First-principles data

Calculations on AlB2-type ZrB2 (P6/mmm) with HSE12s yield a calculated energy band gap of 0.00 eV.